At the HSE12s level, the vanadium molybdenum boride V₂MoB₄ in Immm shows a density of states within about 0.2 eV of the Fermi energy of 0.305 states/eV per atom.

At the DFT-HSE06 level, the (110) surface of La-Sc-Zn compound La₃ScZn₄ in P4/mmm (7.4-Å-thick slab) (remark: doubtful) shows a density of states within about 0.2 eV of the Fermi energy of 0.750 states/eV per atom.

According to EV93, the NaPoSe₂(101) surface in I4₁/amd (5.3-Å-thick slab) has a density of states within about 0.2 eV of the Fermi energy of 0.406 states/eV per atom.

At the DFT-PBEsol level, the (100) surface of WFePt2 in I4/mmm (5.7 Å film) shows a density of states within about 0.2 eV of the Fermi energy of 0.993 states/eV per atom, a spin polarization near E_F of -21.52 % and a maximum site-projected spin moment of 2.944 μ_B.

At the SOGGA level, the TiSiSb(100) surface in P4/nmm (7.2-Å-thick slab) shows a density of states within about 0.2 eV of the Fermi energy of 0.720 states/eV per atom.

According to BEEF-vdW, the D011 nickel trialuminide(001) surface (12.0-Å-thick slab) has a density of states within about 0.2 eV of the Fermi energy of 0.325 states/eV per atom.

At the DFT-r2SCAN level, the Hg-Cd compound HgCd₂ in I4/mmm shows a density of states within about 0.2 eV of the Fermi energy of 0.279 states/eV per atom and an average v_F of 12.94 10⁵ m/s.

At the DFT-PBEsol level, the (010) surface of V-Ru-Zn compound V₅Ru₆Zn in Cmmm (18.9-Å-thick slab) shows a density of states within about 0.2 eV of the Fermi energy of 0.928 states/eV per atom.

According to DFT-r2SCAN, BaPt₂AsSb in P2₁/m (remark: doubtful) has a density of states within about 0.2 eV of the Fermi energy of 0.457 states/eV per atom.

According to DFT-PBEsol, the Nb₄B₂SnAs(11-20) surface in P-6m2 (8.3-Å-thick slab) has a density of states within about 0.2 eV of the Fermi energy of 0.578 states/eV per atom.

At the DFT-r2SCAN level, the (100) surface of La-Ag-Sn compound La₄Ag₃Sn in I4/mmm (8.1-Å-thick slab) shows a density of states within about 0.2 eV of the Fermi energy of 0.982 states/eV per atom.

At the SCAN+rVV10 level, PoSe₃ in Im-3m shows a density of states within about 0.2 eV of the Fermi energy of 0.557 states/eV per atom and an average v_F of 13.15 10⁵ m/s.

At the r²SCAN+SOC level, the (100) surface of Pd-Au compound Pd₅Au in C2/m (11.3-Å-thick slab) shows a density of states within about 0.2 eV of the Fermi energy of 1.775 states/eV per atom.

At the DFT-PBEsol level, the (0001) surface of K2NbCl6 in P-3m1 (11.3 Å film) shows a density of states within about 0.2 eV of the Fermi energy of 1.044 states/eV per atom.

According to vdW-DF3-opt2, ScNi₂B₂C (scandium nickel borocarbide) in I4/mmm has a density of states within about 0.2 eV of the Fermi energy of 0.531 states/eV per atom.

According to mBEEF, the (110) surface of Y4CoPd in C2/c (12.7 Å film) has a density of states within about 0.2 eV of the Fermi energy of 1.149 states/eV per atom.

At the HISS level, the (010) surface of Y-Rh-Ni compound Y₃RhNi in P2₁/m (3.9-Å-thick slab) shows a density of states within about 0.2 eV of the Fermi energy of 0.549 states/eV per atom.

At the SG4 level, ordered In₀.₅Ga₀.₅As in R-3m shows a density of states within about 0.2 eV of the Fermi energy of 0.546 states/eV per atom and an average v_F of 7.826 10⁵ m/s.

According to DFT-HSE06, the (110) surface of Mg-La-Al compound MgLa₂Al in Fm-3m (13.5-Å-thick slab) has a density of states within about 0.2 eV of the Fermi energy of 0.739 states/eV per atom.

According to r²SCAN+rVV10, the marcasite-type nickel diselenide(100) surface in Pnnm (7.3-Å-thick slab) has a density of states within about 0.2 eV of the Fermi energy of 0.798 states/eV per atom.

According to DFT-r2SCAN, the (100) surface of Ir-Pt compound Ir₄Pt₅ in I4/mmm (12.4-Å-thick slab) has a density of states within about 0.2 eV of the Fermi energy of 1.509 states/eV per atom.

According to r²SCAN+D3(BJ), the (10-10) surface of indium bismuth oxide InBiO₂ in P6₃/mmc (11.6-Å-thick slab) (remark: doubtful) has a density of states within about 0.2 eV of the Fermi energy of 0.108 states/eV per atom.

According to DFT-PBEsol, the Nb-Co compound NbCo₅ in Cmmm has a density of states within about 0.2 eV of the Fermi energy of 1.098 states/eV per atom, a spin polarization near E_F of -39.60 %, a Hill-averaged shear modulus G_H of 111.2 GPa, an aggregate Young's modulus Y (VRH) of 288.4 GPa, a maximum site-projected spin moment of 1.240 μ_B and a Poisson's ratio (Voigt–Reuss–Hill average) of 0.297.

According to vdW-DF3-opt2, a (110) slab of Au-Al compound Au₂Al (approximately 8 Å thick) has a density of states within about 0.2 eV of the Fermi energy of 0.345 states/eV per atom.